Calculated properties

With DFT (PBEsol), we obtain for LaSeF in P63/mmc (-1% (0001) biaxial strain) a lowest ω_opt(Γ) (< 0 if imaginary) of 81.99 1/cm, an ε_∞ (isotropic average) of 6.597 and a polarization-averaged long-wavelength refractive index of 2.568.

With PET-OMAD-S (machine-learned potential), we obtain for HfZr2Pt4As4 in I-42m a lowest ω_opt(Γ) (< 0 if imaginary) of 69.78 1/cm.

Calculations on BeHg3S4 in I-42m with DFT (PBEsol) yield a lowest ω_opt(Γ) (< 0 if imaginary) of 29.80 1/cm.

With r2SCAN+D3(BJ), we obtain for C22H18N2O2S4 in P21/c (2 GPa) a lowest ω_opt(Γ) (< 0 if imaginary) of 27.44 1/cm.

With CHGNet 0.3.0 (machine-learned potential), we obtain for ScNi7O12 in Im-3 a lowest ω_opt(Γ) (< 0 if imaginary) of -154.2 1/cm.

Calculations on Ru7Sn3 in C2/m with PET-OMAD-S (machine-learned potential) yield a lowest ω_opt(Γ) (< 0 if imaginary) of -90.53 1/cm.

With PET-MAD-S 1.6 (machine-learned potential), we obtain for Ta3Si5Ge in C2 a lowest ω_opt(Γ) (< 0 if imaginary) of 119.8 1/cm.

Calculations on RbYbS2 in P63/mmc with MACE-MPA-0 (machine-learned potential) (remark: doubtful: it relaxed to a cell whose proportions differ from the given one's by over 8%) yield a lowest ω_opt(Γ) (< 0 if imaginary) of 26.03 1/cm.